With binary-encounter-Bethe (BEB) theory on Hartree-Fock orbitals with an ωB97M-V threshold, we obtain for gaseous SnCl3(NSi2H6) (name: trichloro(disilylamido)tin) (remark: this method missed its lab check) a peak total electron-impact ionization cross section of 21.2 Å².